{"formula": "Mg7V", "sg": "I4/mmm", "case": "+2.4% biaxial strain in the (110) plane", "xc": "DFT-PBE", "a-axis length [Å]": 6.259, "c-axis lattice parameter [Å]": 8.923, "calculated density [g/cc]": 2.103, "average nearest-neighbor distance ⟨dNN⟩ [Å]": 3.099, "shortest bond length from Mg to its first coordination sphere [Å]": 3.099, "maximum first-shell bond length around magnesium [Å]": 3.185}